Calculated properties

formula & case & theory & Bader charge of the reacting Fe atom at the transition state [e] & Bader charge of the reacting O atom at the transition state [e] & Bader charge of the reacting H atom at the transition state [e] \\
\hline
α-cristobalite SiO2(101) with 4.9 single silanols per nm² & reaction O-Fe(iPr-amd)* + H2O → O-Fe(OH)* + HiPr-amd (co-reactant's ligand exchange; following O-H* + Fe(iPr-amd)2 → O-Fe(iPr-amd)* + HiPr-amd; the grafted Fe is bonded to one O and one OH of the surface; iPr-amd = N,N'-diisopropylacetamidinato), 1.63 nm² cell & r²SCAN+rVV10 & 1.37 & -1.23 & 0.61 \\